DFT results

zircon (ZrSiO₄), temp. 300 K; r²SCAN; 50% quantile of the κL-weighted phonon frequency distribution: 110 cm-1; 90% quantile of the κL-weighted phonon frequency distribution: 254 cm-1
BaAuSe3 (P21/m), electrons; r2SCAN + SOC (remark: The undoped crystal's own electrons and holes change the coefficient by 10 μV/K or more up to 10²¹ per cm³ at 300 K, up to 10²¹ at 600 K and up to 10²¹ at 900 K, and the second set's often at heavier doping and lower temperature too. Those values, of which some even have their sign reversed, hang on the overlap, and on giving electrons and holes the same relaxation time. r2SCAN can close a real gap. HSE06 gives these bands no gap); 900 K Seebeck coefficient when doped to 1e+18 carriers per cubic centimeter: 1 μV K⁻¹; 900 K Seebeck coefficient when doped to 1e+19 carriers per cubic centimeter: 1 μV K⁻¹; 900 K Seebeck coefficient when doped to 1e+20 carriers per cubic centimeter: 2 μV K⁻¹; 900 K Seebeck coefficient when doped to 1e+21 carriers per cubic centimeter: 8 μV K⁻¹
RbCr(C2O4)2·2H2O (C2/m); r2SCAN+U; highest phonon frequency ω_max: 3312 cm-1; highest longitudinal-optic mode frequency at the Brillouin zone centre: 3312 cm-1; average phonon frequency: 793 cm-1; first-moment Debye temperature: 1521 K; maximum phonon gap width Δω_max: 1398 cm-1; ZPVE: 147.4 meV per atom
TiSnO₄ (Cm), hole transport; r2SCAN + SOC; 300 K Seebeck coefficient when doped to 1e+18 carriers per cubic centimeter: 559 μV K⁻¹; 300 K Seebeck coefficient when doped to 1e+19 carriers per cubic centimeter: 362 μV K⁻¹; 300 K Seebeck coefficient when doped to 1e+20 carriers per cubic centimeter: 176 μV K⁻¹; 300 K Seebeck coefficient when doped to 1e+21 carriers per cubic centimeter: 51 μV K⁻¹
Mn₂SnS₆ (C2/m), temp. 600 K; r2SCAN+rVV10; 50% quantile of the κL-weighted phonon frequency distribution: 65 cm-1; 90% quantile of the κL-weighted phonon frequency distribution: 144 cm-1
perovskite CaZrS₃ (Pnma), mobile electrons; r2SCAN + SOC; 600 K Seebeck coefficient when doped to 1e+18 carriers per cubic centimeter: -684 μV K⁻¹; 600 K Seebeck coefficient when doped to 1e+19 carriers per cubic centimeter: -486 μV K⁻¹; 600 K Seebeck coefficient when doped to 1e+20 carriers per cubic centimeter: -291 μV K⁻¹; 600 K Seebeck coefficient when doped to 1e+21 carriers per cubic centimeter: -107 μV K⁻¹
CuSi₂P₃ (Imm2), temp. 300 K; r²SCAN; 50% quantile of the κL-weighted phonon frequency distribution: 56 cm-1; 90% quantile of the κL-weighted phonon frequency distribution: 165 cm-1
Ag₂ZnF₈ (P2₁/c); r²SCAN; low-frequency dielectric constant: 6.2